Q: What does HISS give for missing O atom with S added, near the boundary of amorphous HfO2 on amorphous In2O3 (0.6 Å into the amorphous In2O3 from interface 1) (remark: one site in one model; a lower state of another sort isn't counted; a lower structure may be missing; the passivant doesn't stay bonded at the defect; includes a wider rearrangement of the stack; not checked against measurements)?
A: The binding energy (positive if bound) relative to a free S atom (Fermi level at the VBM of amorphous In2O3) is 12.56 eV and the binding energy (positive if bound) relative to a free S atom (Fermi level at mid-gap of amorphous In2O3) is 6.64 eV.